Calculated properties

Sr3CaAg6In2 (Pm)
functional: r2SCAN
mean distance from Sr to its 16 nearest neighbours: 3.608 Å
mean distance from Ca to its 16 nearest neighbours: 3.567 Å